β-Ga2O3(001) slab in vacuum (6 cation layers, bulk space group C2/m), indexed on a 12.2 × 3.0 × 5.8 Å cell, 2×1 cell, with 1 × (O replaced by 2 F) on each face per 37 Å² cell; one-shot HSE06 on r²SCAN+rVV10 orbitals and geometries (remark: this method missed its lab check; the k-mesh can miss a band edge); ionisation energy (from the bulk band edge, mean of both faces) 9.43 eV
amorphous HfO2 with 6.7 OH/nm², reaction BCl3 → BCl2* + Cl*, supercell area of 1.19 nm²; r²SCAN+rVV10 (remark: one patch of a glass that a learned potential made; other bonds change too); B-O distance at the transition state (a bond that the reaction forms) 1.35 Å; Cl-Hf distance at the transition state (a bond that the reaction forms) 2.73 Å; B-Cl distance at the transition state (a bond that the reaction breaks) 2.47 Å; lower bound on the transition state's imaginary frequency 99 cm-1
low-density a-InGaZnO4 model with ρ = 5.53 g·cm⁻³, O atom (bonded to 1 In, 2 Ga and 1 Zn; 3.66 Å from the defect) at an O vacancy (charge 0; the missing O was bonded to 1 Ga and 3 Zn; nearest metals Zn at 1.7 Å, Ga at 1.8 Å, Zn at 2.2 Å, Zn at 3.3 Å and Zn at 3.5 Å); HSE06 on r²SCAN geometries (remark: such values missed their lab check; a learned potential made the glass); quadrupole coupling C_Q of ¹⁷O -2.75 MHz
α-AlF3(01-12) + 1 AlF3, ligand transfer F* + NbCl5 → Cl* + NbFCl4, which hands Cl to the added Al atom (originally bonded to 5 F), cell area 1.92 nm²; HSE06-D3(BJ)//r²SCAN+rVV10 (remark: not checked against measurements); adsorption energy before reaction (negative if bound) -1.74 eV; reaction energy (from the separated reactants to the separated products) 0.08 eV; reaction energy (from the separated reactants to the adsorbed products, before desorption) -1.48 eV; desorption energy of the gaseous product 1.56 eV
hydroxyl-covered monoclinic ZrO2(-111) with a bridging OH density of 4.5 × 10¹⁴ cm⁻², intact adsorbed pyridine, coverage = 0.75/nm2; r²SCAN on r²SCAN+rVV10 geometries; shift of the vacuum level by the adsorbate (relative to the adsorbate-free surface) -0.75 eV
pristine CoSi2(111) terminated by a complete Si–Co–Si triple layer, surface Co atom (bonded to H and 7 Si; 0.5 Å below the adsorbate-free surface's top heavy atom) beside reacted SiHMe3 (split into C3H9Si (on Co) and H (on Co and Si)), coverage = 0.91/nm2; RPBE ΔSCF on r²SCAN+rVV10 geometries (remark: its lab check passed, but had no case like this; other products may be lower); core-level Co 2p3/2 binding-energy shift (relative to the substrate's own line) -0.11 eV
(2×1) Si0.5Ge0.5(100) with one hydrogen atom chemisorbed on each atom of the surface dimers, etch step (*Si)Si(OH)3 + H2O(g) → *SiH + Si(OH)4(g) (H2O breaking the last Si-Si back bond; once the site has reacted with 2 H2O), cleaving the 2.36 Å bond of the Si initially bound to O (1.63, 1.64, 1.65 Å) and a second Si (2.36 Å), 1.22 nm² slab cell; r²SCAN+rVV10 (remark: its k-points omit Γ, so the gap may be too wide; may include the relief of strain in an etched pit; one random arrangement of the alloy); highest occupied level of the slab (after the step, with any gaseous product gone, relative to vacuum) -5.07 eV; lowest unoccupied level of the slab (after the step, with any gaseous product gone, relative to vacuum) -3.24 eV
amorphous SiO2 with 4.1 OH/nm², W(CO)6 adsorbed, supercell area of 1.45 nm²; r²SCAN+rVV10 (remark: one patch of a glass that a learned potential made; the slab has a lower form); change in the cell's dipole moment on adsorption (positive if its positive end points outward) -0.08 e Å; zero-point correction to the adsorption energy 0.04 eV; harmonic entropy of adsorption (250 °C, 1 bar) -188 J/(mol K)
single N adsorbate per surface cell on the (110) surface of CsCl-type IrAl, A = 101 Å² per surface cell; PBEsol+SOC + Boltzmann transport (remark: the same calculation in r2SCAN missed its lab check on pure metals; a wider cell would probably scatter more); diffuseness 1 - p of electron scattering (share of drift momentum lost, 0 if specular) 0.315; added resistivity times thickness per surface of a thick film (averaged over current directions) 13.68 μΩ cm nm; added resistivity times thickness per surface of a thick film (current along [001]) 8.82 μΩ cm nm; added resistivity times thickness per surface of a thick film (current along [1-10]) 18.39 μΩ cm nm; diffuse-scattering cross-section per defect 12.3 Å²; rise in resistivity times thickness over the clean surface's, scaled to one defect per nm² 5.34 μΩ cm nm
single gas-phase pair of neutral Mg and Ba atoms, lowest state identified, atoms colliding head-on, vs. initial relative kinetic energy; scalar-relativistic CCSD(T) (remark: not checked against measurements); distance of closest approach (at 1000 eV) 0.542 Å; distance of closest approach (at 3000 eV) 0.3626 Å
gaseous InMe2(AsH3)⁺, singlet, cation of: (arsine)dimethylindium; ωB97X-D3(BJ); Hirshfeld charge on the In atom 0.72 e; Hirshfeld charge on each methyl ligand -0.05 e; Hirshfeld charge on the arsine ligand 0.37 e
gaseous Cu(NEtMe), name: (ethylmethylamido)copper; binary-encounter-Bethe (BEB) theory on Hartree-Fock orbitals with an ωB97M-V threshold (remark: not checked against measurements; Hartree-Fock's electronic state may differ from DFT's); electron-impact ionization rate coefficient (Maxwellian electrons, kT = 2 eV) 8.7e-16 m³/s; electron-impact ionization rate coefficient (Maxwellian electrons, kT = 3 eV) 4.4e-15 m³/s; electron-impact ionization rate coefficient (Maxwellian electrons, kT = 5 eV) 2.1e-14 m³/s; electron-impact ionization rate coefficient (Maxwellian electrons, kT = 10 eV) 9.7e-14 m³/s
Pd2Si [P-62m], free-standing 0.56 nm thick (10-10) film, 7 atomic layers, both faces Pd-terminated and cut 0.34 Å above the next Si layer, 300 K, current along [0001]; r²SCAN (remark: not checked against measurements); ballistic conductance per width (Fermi level shifted by -0.2 eV) 3.35 G₀/nm; ballistic conductance per width (Fermi level shifted by -0.1 eV) 3.25 G₀/nm; ballistic conductance per width (Fermi level shifted by +0.1 eV) 2.33 G₀/nm; ballistic conductance per width (Fermi level shifted by +0.2 eV) 2.25 G₀/nm
C-type yttrium sesquioxide, O-O pair (O_i–O_i), charge -2, atom: O with 4 Y at 2.16 to 2.23 Å and 6 O at 2.61 to 2.70 Å, part of the defect; PBEsol ΔSCF on r²SCAN geometries (remark: such values missed their lab check); core-level O 1s binding-energy shift (relative to the perfect crystal) -1.20 eV
LaRuSi2 (lanthanum ruthenium silicide) [P21/m], relaxed using the r2SCAN functional, b the shortest axis and c the longest; HSE06 + Boltzmann transport with a constant mean free path (remark: the same calculation in r2SCAN missed its lab check; a component's sign depends on the scattering that is assumed); ordinary weak-field Hall coefficient at 295 K (negative if electron-like) (averaged over directions) 2.14 ×10⁻¹⁰ m³/C
the reaction SiCl2CH3* → CH3* + SiCl2* on Si-terminated C49-TiSi2(021) (axes a < c < b); r²SCAN+rVV10//rev-vdW-DF2 (remark: the same calculation in rev-vdW-DF2 missed its lab check); activation barrier from the adsorbed reactant 1.42 eV
fcc Cu(111) / Os2Al3-type Os2Al3(110) junction, stack order bottom → top, 12:2 coincidence-lattice match, strained by at most 2.3%, twist angle 12° between consecutive crystals' close-packed rows; PBEsol (remark: the same calculation in r2SCAN missed its lab check; an idealized interface); work of adhesion (between the lower Cu and the upper Os2Al3) 3.32 J/m²
tetragonal (P42/nmc) HfO2 with Sc on 3.12% of the cation sites and Nb on 3.12% of the cation sites, stress-free, one quasi-random Hf30ScNbO64 cell; PBEsol (remark: not checked against measurements); shortest edge of the pseudocubic cell 5.042 Å; middle edge of the pseudocubic cell 5.043 Å; longest edge of the pseudocubic cell 5.168 Å
MnP-type nickel monosilicide [Pnma], Ni-site Pt (PtNi); RPBE (remark: not checked against measurements); relaxation volume 7.0 Å³; slope of the formation energy with tensile biaxial strain in the (001) plane -74 meV/%; slope of the formation energy with tensile strain under uniaxial stress along [100] -22 meV/%
uncovered (110) face of tungsten, C atom (in C8H13Pt; bonded to 3 C and Pt) of reacted Pt(MeCp)Me3 (split into C8H13Pt (on W) and CH3 (on W)), coverage = 0.88/nm2; r²SCAN on r²SCAN+rVV10 geometries (remark: other products may be lower); Bader charge of C (ground state) -0.10 e; Bader charge of C (with the core hole, counting its charge) -1.07 e; adsorbate's gain of Bader electrons with the core hole (which overstates the charge transfer) 0.82
a-InGaZnO (In:Ga:Zn = 2:1:1), O atom (bonded to 3 Ga; to 2 Ga and 1 Zn without the defect; 2.82 Å from the defect) at interstitial H (charge +1; as a hydroxyl; nearest metals Ga at 2.3 Å, In at 2.4 Å, Ga at 2.5 Å, Ga at 2.8 Å and In at 3.0 Å); r²SCAN (remark: such values missed their lab check; a learned potential made the glass); quadrupole coupling C_Q of ¹⁷O 4.92 MHz; field-gradient asymmetry η 0.12
hydroxylated α-Al2O3(0001), with 15.3 bridging OH per nm², C atom (bonded to 2 H, and to O of the surface) of intact adsorbed CH2, coverage 0.73 per nm²; PBEsol ΔSCF on r²SCAN+rVV10 geometries (remark: not checked against measurements; at best metastable, as a reacted form is lower); core-level C 1s binding-energy shift (relative to C bonded to 4 H in gaseous CH4) -2.29 eV
In-Zn-O in the amorphous phase (In:Zn at. ratio 5:1), O atom (bonded to 3 In at 2.02 to 2.13 Å), no defects, quench #2; r²SCAN with semicore states (remark: such values missed their lab check; a learned potential made the glass); quadrupole coupling C_Q of ¹⁷O 4.35 MHz
*CH2 → *CH + *H over Mo(110); harmonic transition-state theory on RPBE//rev-vdW-DF2; log10 of the forward rate constant in s⁻¹ (200 °C) 11.2; log10 of the forward rate constant in s⁻¹ (300 °C) 11.4; log10 of the forward rate constant in s⁻¹ (400 °C) 11.5; log10 of the backward rate constant in s⁻¹ (300 °C, per site at unit coverages) 4.9
pristine Cu2O(111), ordered monolayer of the alcohol C12H26O (R-OH → RO* + H*, R = dodecyl, H* on a surface anion); optB88-vdW on rev-vdW-DF2 geometries (remark: not checked against measurements; a non-stoichiometric surface may be more stable; a small difference, which magnifies errors; at one density or more, not every molecule is bonded to the surface; at one density or more, protons moved, so the layer isn't quite the equation's product; at one density or more, includes a rearrangement of the surface); reaction energy per added molecule (on going from 3.23 to 4.84 per nm², negative if favourable) -2.2 eV
a free-standing (101) film of 4 cation layers cut from anatase (I41/amd) TiO2, 2×1 cell, with 1 NH3 taken up on each face per 39 Å² cell; r²SCAN+rVV10 (remark: not checked against measurements; sensitive to the arrangement of H); magnitude of the difference between its faces' vacuum levels 0.03 eV; change in ionisation energy from the bare film (from the bulk band edge, mean of both faces) -1.97 eV
one Sb atom on free-standing monolayer h-BN with a single B vacancy whose 3 rim atoms are replaced by O, where it lands; r²SCAN+rVV10 (remark: this method missed its lab check); distance from the sheet's mid-plane 3.26 Å
3C-SiC [F-43m], B on Si's site, 3C polytype, charge 0, spin 1/2, about C3v symmetry, nucleus: Si with 4 C at 1.86 to 1.90 Å, 1.86 Å from the atom with the most spin, mean of 3 alike; r²SCAN on HSE06 geometries; net spin on the atom (in its Voronoi cell) 0.004 electrons
the gas-phase reaction Se(NEt2)2 + H2O → Se(NEt2)(OH) + HNEt2; ωB97M-V//PBE0-D3(BJ) (remark: not checked against measurements); reaction enthalpy at 298 K 19.6 kJ/mol; Gibbs energy of reaction at 298 K and 1 bar 7 kJ/mol; Gibbs energy of reaction at 500 K and 1 bar -2 kJ/mol; Gibbs energy of reaction at 700 K and 1 bar -11 kJ/mol
reaction Mo(N(CH3)2)3* → Mo(N(CH3)2)2* + N(CH3)2* on Si-terminated tetragonal MoSi2(112); harmonic transition-state theory on optB88-vdW//rev-vdW-DF2 (remark: the same calculation in rev-vdW-DF2 missed its lab check on barriers; the surface itself rearranges; the barrier may be too low, as DFT didn't follow the whole path); log10 of the forward rate constant in s⁻¹ (200 °C) 7.1; log10 of the forward rate constant in s⁻¹ (300 °C) 8.2; log10 of the forward rate constant in s⁻¹ (400 °C) 8.9; log10 of the backward rate constant in s⁻¹ (300 °C, per site at unit coverages) -2.6
unsaturated bond on a Ga atom bonded to three N atoms, close to the interface of Si3N4 on the polar faces of Al0.25Ga0.75N, 0.6 Å into the Al0.25Ga0.75N from interface 1, the metal face, (0001), of Al0.25Ga0.75N against Si3N4, total charge +1, reaction: Ga-H + H on an anion → bare Ga + H2; r²SCAN (remark: one path at one site in one model; not checked against measurements); forward barrier 1.30 eV; reverse barrier 0.39 eV; reaction energy (final less initial state) 0.92 eV
a-InGaZnO (In:Ga:Zn = 1:3:2), In atom (bonded to 6 O at 2.11 to 2.37 Å), no defects, quench #4; r²SCAN with semicore states (remark: such values missed their lab check, which had only other elements; a learned potential made the glass); quadrupole coupling C_Q of ¹¹⁵In -263 MHz